[r²SCAN] tetragonal Ag2 Al1 Ga1 Te4 in I-4, #82: hole mass (harmonic mean over directions) = 0.246 m_e, shear modulus (Hill average) = 17.91 GPa, Young's modulus (Hill average) = 47.65 GPa, energy of mixing from AgGaTe2 and AgAlTe2 in the I-42d structure = 1.014 meV/atom, Poisson's ratio (Hill average) = 0.331, longitudinal speed of sound in a polycrystal = 3.564 km/s
[PBEsol] rutile TiO2, (001)-oriented surface, 4.4 Å thick film (remark: doubtful: it includes the strain energy of another functional's geometry): surface energy = 2.10 J/m² [measured: TiO2 (rutile, P42/mnm): mean surface energy 2.2 J/m² (anhydrous surface)]
[r²SCAN] rhombohedral ordered AlAs0.5Sb0.5 in R3m, #160, (11-20)-oriented surface, 4.2 Å thick film: surface energy = 0.55 J/m²
[r²SCAN] monoclinic As5 Ga3 In3 P1 in Cm, #8 (remark: doubtful: the gap is so narrow that the bands may be inverted): mean electron effective mass = 0.03 electron masses
[r²SCAN] rock-salt LaTe in Fm-3m, (110) surface, 9.0 Å film: work function = 2.76 eV
[PBEsol] δ-MoN in P63mc, neutral H interstitial, 32-atom cell: density of states within about 0.4 eV of the Fermi level = 0.394 states/eV per atom
[PBEsol] trigonal Al2 C4 Ta3 Ti3 in P3m1, #156, Hf(Ti) (site 3 of 3), substituted fraction x = 1/12: density of states within about 0.4 eV of the Fermi level = 0.335 states/eV per atom
[r2SCAN+D3(BJ)] trigonal S1 Se1 Sn1 in P3m1, #156, 2D form, 2-layer stack: electron affinity = 5.46 eV
[PBEsol] Heusler LiAg2In in Fm-3m, Ga substituting for Li, 1 in 8: density of states within about 0.4 eV of the Fermi level = 0.282 states/eV per atom
[r²SCAN] tetragonal Ge2 N4 Si1 in I-42d, #122, In(Ge), substituted fraction x = 1/8: lattice constant a = 6.821 Å, lattice constant c = 6.645 Å, mean distance from the doped site to its 4 nearest neighbours = 2.083 Å, change in volume per atom = 3.368 %
[RPBE] cubic elpasolite Rb2KVF6 (remark: doubtful): density of states within about 0.4 eV of the Fermi level = 0.384 states/eV per atom, spin polarisation near the Fermi level = 100 %
[LDA] tetragonal Hf1 O2 in P42/nmc, #137, (100)-oriented surface, 10.8 Å thick film: electron affinity = 2.48 eV [measured: Hf1 O2 (phase not stated): electron affinity 2.5 eV]
[PBE+D3] orthorhombic Ga2 In1 N3 in Cmc21, #36: formation energy = -0.33 eV per atom
[LDA] Nb2O5 in Pmmn, (010) surface, 12.9 Å film (remark: doubtful: it includes the strain energy of another functional's geometry): surface energy = 0.99 J/m²
[LDA] rhombohedral CrBr3, 2D form, 2-layer stack: ionization potential = 6.25 eV
[HSE06@PBE] alpha-quartz SiO2 in P3221, (0001) surface, 7.3 Å film: ionization potential = 9.80 eV [measured: SiO2 (amorphous): ionisation energy 9.4 eV]